r2SCAN meta-GGA gives an In atom (neighbours O at 2.08, 2.10, 2.14, 2.27 and 2.32 Å; nearest metal In at 3.23 Å; 3.03 Å from the defect) at interstitial H (charge 0; as H on metal; nearest metals Zn at 1.7 Å, In at 2.1 Å, Zn at 2.4 Å, Zn at 2.9 Å and In at 3.0 Å) in amorphous In-Zn-O with In:Zn = 1:1 (remark: a learned potential made the glass; the structure isn't a minimum in HSE06; this method's Ga and In couplings were 30 to 70% too small in two measured radicals; the isotropic part lacks core polarization; this form is never the stable one in HSE06) an isotropic part of the ¹¹⁵In hyperfine tensor of -46.3 MHz, a ¹¹⁵In HFCC (smallest-magnitude principal component) of -45.5 MHz, an intermediate-magnitude principal value of the ¹¹⁵In hyperfine tensor of -45.8 MHz and a principal value of A(¹¹⁵In) with the largest magnitude of -47.7 MHz. r2SCAN meta-GGA predicts that an In atom (neighbours O at 2.09, 2.14, 2.18, 2.28 and 2.42 Å; nearest metal In at 3.13 Å; 2.01 Å from the defect) at an O vacancy (charge +1; the missing O was bonded to 2 In and 1 Ga; nearest metals Ga at 1.7 Å, In at 2.0 Å, In at 2.3 Å, Ga at 3.4 Å and Ga at 3.4 Å) in amorphous In-Ga oxide (In:Ga = 1:2) (remark: not checked against measurements; a learned potential made the glass; this method's Ga and In couplings were 30 to 70% too small in two measured radicals; the isotropic part lacks core polarization; this form is never the stable one in HSE06) has an isotropic part of the ¹¹⁵In hyperfine tensor of 1294 MHz, a ¹¹⁵In HFCC (smallest-magnitude principal component) of 1257 MHz, an intermediate-magnitude principal value of the ¹¹⁵In hyperfine tensor of 1260 MHz and a principal value of A(¹¹⁵In) with the largest magnitude of 1365 MHz. r2SCAN meta-GGA gives an In atom (neighbours O at 2.10, 2.16, 2.17, 2.19 and 2.22 Å; nearest metal Zn at 2.94 Å; 4.79 Å from the defect) at an O vacancy (charge +1; the missing O was bonded to 3 In and 1 Ga; nearest metals In at 1.6 Å, Ga at 2.0 Å, In at 2.5 Å, In at 2.7 Å and Zn at 3.3 Å) in non-crystalline In–Ga–Zn oxide with [In]:[Ga]:[Zn] = 3:2:1 (remark: not checked against measurements; a learned potential made the glass; it may ionize in a larger cell; this method's Ga and In couplings were 30 to 70% too small in two measured radicals; the isotropic part lacks core polarization; this form is never the stable one in HSE06) an isotropic part of the ¹¹⁵In hyperfine tensor of 291 MHz, a ¹¹⁵In HFCC (smallest-magnitude principal component) of 290 MHz, an intermediate-magnitude principal value of the ¹¹⁵In hyperfine tensor of 291 MHz and a principal value of A(¹¹⁵In) with the largest magnitude of 292 MHz. LAK on r2SCAN geometries gives an In atom (neighbours O at 2.06, 2.07, 2.07 and 2.07 Å; nearest metal Zn at 3.12 Å; 2.58 Å from the defect) at an O vacancy (charge +1; the missing O was bonded to 2 In and 1 Ga; nearest metals In at 2.1 Å, Ga at 2.5 Å, In at 2.6 Å, Zn at 3.1 Å and In at 4.0 Å) in non-crystalline In–Ga–Zn oxide with [In]:[Ga]:[Zn] = 1:1:2 (remark: not checked against measurements; a learned potential made the glass; the isotropic part lacks core polarization; this form is never the stable one in HSE06) an isotropic part of the ¹¹⁵In hyperfine tensor of 102 MHz, a ¹¹⁵In HFCC (smallest-magnitude principal component) of 85.0 MHz, an intermediate-magnitude principal value of the ¹¹⁵In hyperfine tensor of 87.0 MHz and a principal value of A(¹¹⁵In) with the largest magnitude of 135 MHz.